First-principles data

| compound | symmetry | case | theory | remark | maximum zone-center phonon frequency (no LO-TO splitting) [1/cm] |
|---|---|---|---|---|---|
| RbYS2 | R-3m | under biaxial strain of +2% in the (11-20) plane, other dimensions fixed | DFT (PBE) | without LO-TO splitting | 253 |
| MoSe2 | - | sheet, +1% uniaxial strain along a shortest lattice vector | Stillinger-Weber (force field) | without LO-TO splitting | 404 |
| TiMoC | I-4m2 | - | PET-OMat-S (machine-learned potential) | without LO-TO splitting | 720 |
| YAl3InN5 | Imm2 | - | MACE-MPA-0 (machine-learned potential) | without LO-TO splitting | 670 |